Task: estimate the r2SCAN+rVV10 result for a Ti atom (in Cl3Ti; bonded to 3 Cl, and to 3 O of the surface) of the adsorbed product of the step O-H* + TiCl4 → O-TiCl3* + HCl on (111) surface of TiN with a full oxygen overlayer where the next nitrogen layer would lie and hydrogen on every third oxygen atom (θ = 1.08 nm⁻²) (remark: an idealized termination; the product may have lower forms).
Answer: shortest Ti-Cl bond distance 2.22 Å, maximum bond distance r_max(Ti–Cl) 2.32 Å, distance from Ti to the nearest surface O atom 2.09 Å, length of the longest bond from titanium to surface oxygen 2.16 Å and height relative to the topmost heavy atom of the surface before adsorption 1.4 Å